Computed values

When a Zn atom (bonded to 4 O; 2.56 Å from the defect) at interstitial H (charge -1; as a hydroxyl; nearest metals Zn at 2.6 Å, Zn at 2.7 Å, Zn at 2.8 Å, In at 2.9 Å and In at 3.3 Å) in a-InGaZnO4 (cooling rate 270 K/ps) is calculated with HSE06 on r2SCAN geometries (remark: such values missed their lab check; a learned potential made the glass; metals trap two of the electrons, and in HSE06 such forms are almost never as stable as charge +1; includes a lasting rearrangement of the glass), the quadrupole coupling C_Q of ⁶⁷Zn is 33.5 MHz.
When a Zn atom (bonded to 4 O; 3.94 Å from the defect) at interstitial H (charge -1; as a hydroxyl; nearest metals Zn at 2.6 Å, In at 2.6 Å, In at 2.7 Å, Ga at 3.0 Å and Ga at 3.1 Å) in amorphous mixed oxide of indium, gallium and zinc in the atomic proportions 1:3:2 is calculated with r2SCAN meta-GGA (remark: such values missed their lab check; a learned potential made the glass; metals trap two of the electrons, and in HSE06 such forms are almost never as stable as charge +1), the quadrupole coupling C_Q of ⁶⁷Zn is 24.4 MHz and the field-gradient asymmetry η is 0.33.
We ran LAK on r2SCAN geometries on a Zn atom (bonded to 4 O at 1.84 to 2.00 Å) in amorphous In-Ga-Zn oxide (In:Ga:Zn = 2:3:1) (defect-free, quenched sample 2) (remark: such values missed their lab check; a learned potential made the glass) and found that its quadrupole coupling C_Q of ⁶⁷Zn is -24.0 MHz.
We ran LAK on r2SCAN geometries on a Zn atom (bonded to 4 O at 1.92 to 2.03 Å) in amorphous In-Ga-Zn oxide (In:Ga:Zn = 1:1:4) (defect-free, quenched sample 2) (remark: such values missed their lab check; a learned potential made the glass) and found that its quadrupole coupling C_Q of ⁶⁷Zn is -20.7 MHz.
We ran LAK on r2SCAN geometries on a Zn atom (bonded to 4 O at 1.89 to 2.17 Å) in amorphous mixed oxide of indium, gallium and zinc in the atomic proportions 3:1:2 (quenched, defect-free, sample ID 7) (remark: such values missed their lab check; a learned potential made the glass) and found that its quadrupole coupling C_Q of ⁶⁷Zn is -25.2 MHz.
We ran r2SCAN with semicore states on a Zn atom (bonded to 3 O at 1.88 to 1.98 Å) in amorphous In-Ga-Zn oxide (In:Ga:Zn = 2:2:1) (defect-free, quenched sample 3) (remark: such values missed their lab check; a learned potential made the glass) and found that its quadrupole coupling C_Q of ⁶⁷Zn is 49.4 MHz.
When a Zn atom (bonded to 4 O at 1.91 to 2.01 Å) in amorphous gallium zinc oxide with an atomic Ga:Zn ratio of 1:5 (quenched, defect-free, sample ID 2) is calculated with HSE06 on r2SCAN geometries (remark: such values missed their lab check; a learned potential made the glass), the quadrupole coupling C_Q of ⁶⁷Zn is 14.3 MHz.
When a Zn atom (bonded to 4 O; to 5 O without the defect; 2.53 Å from the defect) at an O vacancy (charge 0; the missing O was bonded to 1 In, 1 Ga and 2 Zn; nearest metals Ga at 1.6 Å, In at 1.7 Å, Zn at 2.4 Å, Zn at 2.5 Å and Zn at 3.5 Å) in amorphous mixed oxide of indium, gallium and zinc in the atomic proportions 4:1:1 is calculated with r2SCAN meta-GGA (remark: such values missed their lab check; a learned potential made the glass; the sign means little, as η is near 1), the quadrupole coupling C_Q of ⁶⁷Zn is -13.3 MHz and the field-gradient asymmetry η is 0.96.
We ran HSE06 on r2SCAN geometries on a Zn atom (bonded to 4 O; 3.38 Å from the defect) at an O vacancy (charge 0; the missing O was bonded to 2 In and 1 Zn; nearest metals Zn at 1.6 Å, In at 1.9 Å, In at 2.3 Å, Zn at 2.7 Å and Zn at 3.1 Å) in amorphous In-Zn oxide (In:Zn = 1:3) (remark: such values missed their lab check; a learned potential made the glass; it may ionize in a larger cell) and found that its quadrupole coupling C_Q of ⁶⁷Zn is 46.1 MHz.
When a Zn atom (bonded to 4 O at 1.95 to 2.09 Å) in amorphous mixed oxide of indium, gallium and zinc in the atomic proportions 2:1:1 (quenched, defect-free, sample ID 2) is calculated with r2SCAN with semicore states (remark: such values missed their lab check; a learned potential made the glass), the quadrupole coupling C_Q of ⁶⁷Zn is 55.6 MHz.
When a Zn atom (bonded to 4 O; 3.11 Å from the defect) at interstitial H (charge -1; as H on metal; nearest metals Zn at 1.7 Å, Zn at 1.8 Å, Ga at 2.5 Å, Zn at 3.1 Å and Ga at 3.3 Å) in amorphous gallium zinc oxide with an atomic Ga:Zn ratio of 1:1 is calculated with HSE06 on r2SCAN geometries (remark: such values missed their lab check; a learned potential made the glass; usually not the lowest form at this charge), the quadrupole coupling C_Q of ⁶⁷Zn is 13.2 MHz.
When a Zn atom (bonded to 5 O at 1.90 to 2.42 Å) in amorphous mixed oxide of indium, gallium and zinc in the atomic proportions 5:1:3 (quenched, defect-free, sample ID 4) is calculated with r2SCAN with semicore states (remark: such values missed their lab check; a learned potential made the glass), the quadrupole coupling C_Q of ⁶⁷Zn is -27.4 MHz.